VOF (space group P4_12_12) by HSE06 -> E_form -3.05 eV per atom
TaWS2Se2 (space group Cm) by HSE06+D3(BJ) (remark: doubtful: it includes the strain energy of another functional's geometry) -> E_form -0.93 eV per atom
GaAl3N2P2 (space group Cm) by GGA-PBEsol -> E_form -0.62 eV per atom
ordered K2.5Li0.5Sb (space group R-3m) by r²SCAN -> E_form -0.57 eV per atom
Rb2WClI5 (space group I4mm) by r²SCAN -> E_form -1.03 eV per atom
ZnHg3Te4 (space group Pmn21) by N12 (remark: doubtful: it includes the strain energy of another functional's geometry) -> E_form -0.20 eV per atom
B5PAs3Sb (space group R3m) by PET-OMat-S (machine-learned potential) -> E_form 0.06 eV per atom
SnSe5 (space group C2/m) by LDA (remark: doubtful: it includes the strain energy of another functional's geometry) -> E_form -0.09 eV per atom
VHf2TaC4 (space group R-3m) by GGA-PBEsol -> E_form -0.78 eV per atom
Zr2VCo2Cu (space group C2/m) by GGA-PBEsol -> E_form -0.24 eV per atom
IrCu3 (space group R-3m) by GGA-PBEsol -> E_form 0.07 eV per atom
Li2RaGeTe4 (space group I-42m) by r²SCAN -> E_form -1.02 eV per atom
PbSnSSe (space group P21/m) by GGA-PBEsol -> E_form -0.50 eV per atom
Ba4SiCl4 (space group C2/m) by PET-MAD-S 1.6+D3(BJ) (machine-learned potential) -> E_form -2.14 eV per atom
ZnCdHgO3 (space group C2/m) by BEEF-vdW -> E_form -0.85 eV per atom
In2Al5GaSb2As6 (space group Fmm2) by r²SCAN -> E_form -0.44 eV per atom
Pb2Sn2SeTe3 (space group R-3m) by LDA (remark: doubtful: it includes the strain energy of another functional's geometry) -> E_form -0.33 eV per atom
Ba3AlGaGeSi (space group Cc) by GGA-PBEsol -> E_form -0.49 eV per atom
Sr2RuRhSi2 (space group P-4m2) by SevenNet-0 (machine-learned potential) -> E_form -0.74 eV per atom
V4Ru3Co (space group P4/mmm) by MACE-MPA-0 (machine-learned potential) -> E_form -0.20 eV per atom
Ca4Pt3 (space group R-3m) by MACE-MPA-0 (machine-learned potential) -> E_form -0.85 eV per atom
LiAl5S4Se4 (space group P-42m) by r²SCAN -> E_form -1.18 eV per atom
Zn2In4SeS7 (space group Pm) by rev-vdW-DF2 -> E_form -0.65 eV per atom
NiAgRuCu2Al5 (space group Cm) by MS-PBEl (remark: doubtful: it includes the strain energy of another functional's geometry) -> E_form -0.32 eV per atom
A15 Nb3Ga by GGA-PBEsol -> E_form -0.21 eV per atom
CaPt4Ge2 (space group P42/mnm) by r²SCAN -> E_form -0.73 eV per atom
MgPt4Ni2Pd2 (space group Imm2) by BLYP (remark: doubtful: it includes the strain energy of another functional's geometry) -> E_form -0.17 eV per atom
Pb4ZnSnHg2Te8 (space group C2/m) by HSE06 (remark: doubtful: it includes the strain energy of another functional's geometry) -> E_form -0.28 eV per atom
HfNb2B4 (space group Immm) by r²SCAN+SOC -> E_form -0.93 eV per atom
La6Mn2InGaS14 (space group P3) by r²SCAN+rVV10 (remark: not the ground state) -> E_form -2.03 eV per atom
AgHg2GaSeS3 (space group Cm) by PET-OMat-S (machine-learned potential) -> E_form -0.32 eV per atom
Li2SnF6 (space group P321) by GGA-PBEsol -> E_form -2.74 eV per atom